Simulation summary

Formula  Symmetry  Method  Ionization energy [eV]
Tl4SeI2(010)  #64  r²SCAN+rVV10  4.38